zinc-blende Ge0.5Si0.5 (F-43m), temperature: 300, mass of: Si, mass: 33.0 | Boltzmann equation in r2SCAN+rVV10, with Si's mass set to 33 | wave-like tunneling fraction of the lattice thermal conductivity at 300 K from the Boltzmann transport equation in r2SCAN with the mass of one element altered: 0.00 % | r2SCAN BTE 4ph share of heat-carrying phonon scattering at T = 300 K with mass substitution on one element: 12.0 % | κ-weighted median phonon MFP at 300 K with mass substitution on one element (Boltzmann transport, r2SCAN meta-GGA): 798.9 nm | lattice thermal conductivity along the a axis at 300 K from the Boltzmann transport equation in r2SCAN with the atomic mass of one element changed: 117.81 W m⁻¹ K⁻¹ | b-axis lattice thermal conductivity at 300 K (BTE, r2SCAN) with the atomic mass of one element changed: 117.81 W m⁻¹ K⁻¹ | r²SCAN Boltzmann transport lattice thermal conductivity κ_lat along c at 300 K with an artificial mass for one element: 117.81 W m⁻¹ K⁻¹
Cu2SiTe3 (Cmc21), temperature: 300, mass of: Cu, mass: 107.9 | Boltzmann equation in r2SCAN+rVV10, with Cu's mass set to 107.9 | wave-like tunneling fraction of the lattice thermal conductivity at 300 K from the Boltzmann transport equation in r2SCAN with the mass of one element altered: 1.37 % | r2SCAN BTE 4ph share of heat-carrying phonon scattering at T = 300 K with mass substitution on one element: 11.5 % | κ-weighted median phonon MFP at 300 K with mass substitution on one element (Boltzmann transport, r2SCAN meta-GGA): 198.5 nm | lattice thermal conductivity along the a axis at 300 K from the Boltzmann transport equation in r2SCAN with the atomic mass of one element changed: 5.02 W m⁻¹ K⁻¹ | b-axis lattice thermal conductivity at 300 K (BTE, r2SCAN) with the atomic mass of one element changed: 4.82 W m⁻¹ K⁻¹ | r²SCAN Boltzmann transport lattice thermal conductivity κ_lat along c at 300 K with an artificial mass for one element: 5.21 W m⁻¹ K⁻¹
ordered Mg0.5Zn0.5S (P-4m2), temperature: 300, mass of: Zn, mass: 24.3 | Boltzmann equation in r2SCAN+rVV10, with Zn's mass set to 24.3 | wave-like tunneling fraction of the lattice thermal conductivity at 300 K from the Boltzmann transport equation in r2SCAN with the mass of one element altered: 0.31 % | r2SCAN BTE 4ph share of heat-carrying phonon scattering at T = 300 K with mass substitution on one element: 13.4 % | κ-weighted median phonon MFP at 300 K with mass substitution on one element (Boltzmann transport, r2SCAN meta-GGA): 82.8 nm | lattice thermal conductivity along the a axis at 300 K from the Boltzmann transport equation in r2SCAN with the atomic mass of one element changed: 35.38 W m⁻¹ K⁻¹ | b-axis lattice thermal conductivity at 300 K (BTE, r2SCAN) with the atomic mass of one element changed: 35.38 W m⁻¹ K⁻¹ | r²SCAN Boltzmann transport lattice thermal conductivity κ_lat along c at 300 K with an artificial mass for one element: 31.21 W m⁻¹ K⁻¹
ordered Hg0.5Zn0.5Te (I-42d), temperature: 300, mass of: Hg, mass: 65.4 | Boltzmann equation in r2SCAN+rVV10, with Hg's mass set to 65.4 | wave-like tunneling fraction of the lattice thermal conductivity at 300 K from the Boltzmann transport equation in r2SCAN with the mass of one element altered: 6.09 % | r2SCAN BTE 4ph share of heat-carrying phonon scattering at T = 300 K with mass substitution on one element: 34.6 % | κ-weighted median phonon MFP at 300 K with mass substitution on one element (Boltzmann transport, r2SCAN meta-GGA): 37.6 nm | lattice thermal conductivity along the a axis at 300 K from the Boltzmann transport equation in r2SCAN with the atomic mass of one element changed: 2.17 W m⁻¹ K⁻¹ | b-axis lattice thermal conductivity at 300 K (BTE, r2SCAN) with the atomic mass of one element changed: 2.17 W m⁻¹ K⁻¹ | r²SCAN Boltzmann transport lattice thermal conductivity κ_lat along c at 300 K with an artificial mass for one element: 1.99 W m⁻¹ K⁻¹
behierite (TaBO4), temperature: 300, mass of: B, mass: 27.0 | Boltzmann equation in r2SCAN, with B's mass set to 27 | wave-like tunneling fraction of the lattice thermal conductivity at 300 K from the Boltzmann transport equation in r2SCAN with the mass of one element altered: 1.01 % | r2SCAN BTE 4ph share of heat-carrying phonon scattering at T = 300 K with mass substitution on one element: 2.0 % | κ-weighted median phonon MFP at 300 K with mass substitution on one element (Boltzmann transport, r2SCAN meta-GGA): 177.3 nm | lattice thermal conductivity along the a axis at 300 K from the Boltzmann transport equation in r2SCAN with the atomic mass of one element changed: 37.65 W m⁻¹ K⁻¹ | b-axis lattice thermal conductivity at 300 K (BTE, r2SCAN) with the atomic mass of one element changed: 37.65 W m⁻¹ K⁻¹ | r²SCAN Boltzmann transport lattice thermal conductivity κ_lat along c at 300 K with an artificial mass for one element: 45.07 W m⁻¹ K⁻¹
CuAu-ordered Ga0.5Al0.5N, temperature: 300, grain: 20, mass of: Al, mass: 69.7 | Boltzmann equation in r2SCAN, with Al's mass set to 69.7 | wave-like tunneling fraction of the lattice thermal conductivity at 300 K from the Boltzmann transport equation in r2SCAN with the mass of one element altered: 0.02 % | r2SCAN BTE 4ph share of heat-carrying phonon scattering at T = 300 K with mass substitution on one element: 5.9 % | κ-weighted median phonon MFP at 300 K with mass substitution on one element (Boltzmann transport, r2SCAN meta-GGA): 241.0 nm | lattice thermal conductivity along the a axis at 300 K from the Boltzmann transport equation in r2SCAN with the atomic mass of one element changed: 231.04 W m⁻¹ K⁻¹ | b-axis lattice thermal conductivity at 300 K (BTE, r2SCAN) with the atomic mass of one element changed: 231.04 W m⁻¹ K⁻¹ | r²SCAN Boltzmann transport lattice thermal conductivity κ_lat along c at 300 K with an artificial mass for one element: 215.59 W m⁻¹ K⁻¹
Ba2AlTaO6 (Fm-3m), temperature: 300, mass of: Ba, mass: 87.6 | Boltzmann equation in r2SCAN, with Ba's mass set to 87.6 | wave-like tunneling fraction of the lattice thermal conductivity at 300 K from the Boltzmann transport equation in r2SCAN with the mass of one element altered: 4.90 % | r2SCAN BTE 4ph share of heat-carrying phonon scattering at T = 300 K with mass substitution on one element: 4.3 % | κ-weighted median phonon MFP at 300 K with mass substitution on one element (Boltzmann transport, r2SCAN meta-GGA): 35.1 nm | lattice thermal conductivity along the a axis at 300 K from the Boltzmann transport equation in r2SCAN with the atomic mass of one element changed: 8.09 W m⁻¹ K⁻¹ | b-axis lattice thermal conductivity at 300 K (BTE, r2SCAN) with the atomic mass of one element changed: 8.09 W m⁻¹ K⁻¹ | r²SCAN Boltzmann transport lattice thermal conductivity κ_lat along c at 300 K with an artificial mass for one element: 8.09 W m⁻¹ K⁻¹
RaSiO3 (P63/mmc), temperature: 300, mass of: Si, mass: 58.7 | Boltzmann equation in r2SCAN, with Si's mass set to 58.7 | wave-like tunneling fraction of the lattice thermal conductivity at 300 K from the Boltzmann transport equation in r2SCAN with the mass of one element altered: 1.53 % | r2SCAN BTE 4ph share of heat-carrying phonon scattering at T = 300 K with mass substitution on one element: 10.9 % | κ-weighted median phonon MFP at 300 K with mass substitution on one element (Boltzmann transport, r2SCAN meta-GGA): 24.8 nm | lattice thermal conductivity along the a axis at 300 K from the Boltzmann transport equation in r2SCAN with the atomic mass of one element changed: 4.49 W m⁻¹ K⁻¹ | b-axis lattice thermal conductivity at 300 K (BTE, r2SCAN) with the atomic mass of one element changed: 4.49 W m⁻¹ K⁻¹ | r²SCAN Boltzmann transport lattice thermal conductivity κ_lat along c at 300 K with an artificial mass for one element: 33.62 W m⁻¹ K⁻¹